formula & symmetry & system & functional & remark & result \\
\hline
Ir$_6$MnTi$_5$(0 0 1) surface & P2/m, monoclinic & 19.8-Å-thick slab & PBEsol & not the ground state & workfunction 4.48 eV \\
Ge$_3$Se$_2$Te(0 1 0) surface & P2$_1$/m, monoclinic & 10.1-Å-thick slab & r2SCAN & doubtful: it includes the strain energy of another functional's geometry & γ$_{surf}$ 0.24 J/m² \\
Pd$_4$MgCa$_2$Sb$_3$ & P-4m2, tetragonal & cadmium replacing calcium, 1/8 substitution & r²SCAN+SOC & - & density of states within about 0.4 eV of the Fermi energy 0.463 states/eV per atom \\
InPt$_2$Ca$_2$ & C2/c, monoclinic & - & HSE06 & - & density of states within about 0.4 eV of the Fermi energy 0.304 states/eV per atom \\
Ti6Ta2Mo & P-3 & (11-20) surface, 11.8 Å film & PBEsol & - & workfunction 3.57 eV \\
MgCaBa & I4mm, tetragonal & zinc replacing magnesium, 1/9 substitution & r²SCAN+SOC & doubtful: it includes the strain energy of another functional's geometry & substitution energy E$_{sub}$ -0.21 eV \\
Cu$_3$AsSe$_4$(0 1 0) surface & Pmn2$_1$, orthorhombic & 13.4-Å-thick slab & PBEsol & - & workfunction 5.31 eV \\
famatinite Cu3SbS4 & I-42m & Mn substituting for Sb, 1 in 4 & r2SCAN & - & substitution energy E$_{sub}$ -1.54 eV \\
AlZnAg$_2$Y$_4$(10-10) surface & R-3m, rhombohedral & 5.8-Å-thick slab & r2SCAN & - & density of states within about 0.2 eV of the Fermi energy 0.754 states/eV per atom \\
cubic MnCsCl$_3$ & - & iron replacing manganese, 1/8 substitution & r2SCAN & doubtful: the run may have ended in a false, metastable or unconverged electronic or spin state & computed largest energy gap near the Fermi level 2.249 eV; computed ε(lowest unoccupied) − ε(highest occupied) 0.000 eV \\
In2Ga5Sb7 & P1 & - & WC & doubtful: the k-points may have missed a band edge, or a crossing of bands & computed ε(lowest unoccupied) − ε(highest occupied) 0.044 eV \\
Sn$_2$In$_6$Ag$_3$Au$_5$ & Pmm2, orthorhombic & neutral tin antisite on the indium site (site 1 of 4), 32-atom simulation cell, with respect to the elemental phases & HSE06 & doubtful: it includes the strain energy of another functional's geometry & defect formation energy 0.10 eV \\
AuPd$_5$(0 1 0) surface & C2/m, monoclinic & 8.3-Å-thick slab & HSE06 & - & computed band gap 0.00 eV \\
EuGa4 & I4/mmm & (100) surface, 4.3 Å film & HSE06 & doubtful: it includes the strain energy of another functional's geometry & γ$_{surf}$ 0.80 J/m² \\
AlGa$_3$Ni$_3$Pd & R3, rhombohedral & neutral palladium antisite on the aluminum site, supercell size: 32 atoms & HISS & - & density of states within about 0.4 eV of the Fermi energy 0.319 states/eV per atom \\
SrCaGe & P31m & Ba substituting for Sr, 1 in 9 & r2SCAN & - & substitution energy E$_{sub}$ 0.11 eV \\
Mo$_8$W$_3$Nb(0 1 0) surface & Cmmm, orthorhombic & 4.7-Å-thick slab & PBEsol & - & γ$_{surf}$ 3.95 J/m² \\
BiSbSeTe$_2$ & R-3m, rhombohedral & - & r²SCAN+D3(BJ) & - & m$_h$* (harmonic average over directions) 0.145 m0 \\
Cu$_7$Pt$_5$ & P3m1, trigonal & - & PBEsol & - & density of states within about 0.4 eV of the Fermi energy 0.532 states/eV per atom; isotropic shear modulus μ (Hill approximation) 81.66 GPa; isotropic Young's modulus in the Voigt–Reuss–Hill (VRH) scheme 217.7 GPa; c$_{11}$ 381.4 GPa; c$_{12}$ 155.9 GPa; c$_{13}$ 141.0 GPa \\
NiIrGe$_2$(0 1 0) surface & Pmc2$_1$, orthorhombic & 11.9-Å-thick slab & optB86b-vdW & - & workfunction 4.95 eV \\
CuPd$_2$Ta(1 1 0) surface & P4/mmm, tetragonal & 4.0-Å-thick slab & HSE06 & doubtful: it includes the strain energy of another functional's geometry & γ$_{surf}$ 1.94 J/m² \\
Pd$_2$Si & P31m, trigonal & cobalt replacing palladium (4-fold site), 1/18 substitution & r²SCAN+rVV10 & - & substitution energy E$_{sub}$ 0.94 eV \\
AlCo$_2$Fe$_2$(0001) surface & R-3m, rhombohedral & 4.1-Å-thick slab & TASK & - & net magnetic moment μ 1.77 μ_B/atom \\
Cd$_2$PbTe$_3$ & Cm, monoclinic & neutral interstitial oxygen, supercell size: 36 atoms & HSE06 & - & computed largest energy gap near the Fermi level 1.502 eV; computed ε(lowest unoccupied) − ε(highest occupied) 1.502 eV \\